At the r²SCAN level, an isolated Os solute atom in Ti3P-type Ta3Si shows a heat of solution of osmium on the silicon sublattice of 0.20 eV, a solution energy of Os on the Si site at saturation of 1.69 eV, a relaxation volume of Os on the Si site of 4.8 Å3 and an Eb(Os_Si–vacancy) of 0.29 eV.